Simulation summary

[r2SCAN molecular dynamics] HCl-modified Ge(100) (3.1 HCl nm⁻² added to the bare p(2×2) buckled-dimer surface), recoil ejection of GeCl from the surface, single 6.964 eV recoil event, entire GeCl fragment knocked perpendicularly away from the surface, initially held by 3 Ge–Ge bonds with its Ge atom 2.03 Å lower than the highest atom, lateral cell area 1.28 nm², 0 K: instantaneous restoring force experienced by the GeCl moiety at time 16.19 fs = 2.89 eV/Å, instantaneous restoring force experienced by the GeCl moiety at time 31.59 fs = 3.48 eV/Å, instantaneous restoring force experienced by the GeCl moiety at time 51.39 fs = 1.92 eV/Å, instantaneous restoring force experienced by the GeCl moiety at time 73.39 fs = 1.16 eV/Å, instantaneous restoring force experienced by the GeCl moiety at time 97.59 fs = 1.05 eV/Å, instantaneous restoring force experienced by the GeCl moiety at time 128.39 fs = 0.92 eV/Å